Simulation summary

* CuGa3P2S2 (P-4m2): HSE12 calculated band gap 2.34 eV
* Ge5Si3 (Pm), +3.6% biaxial strain in the (001) plane: hybrid DFT (HSE06) (remark: doubtful) calculated band gap 0.37 eV
* IrNiSi2 (Pmm2): hybrid DFT (HSE06) calculated band gap 0.00 eV
* HfIrPtAu (Pmmm): hybrid DFT (HSE06) calculated band gap 0.00 eV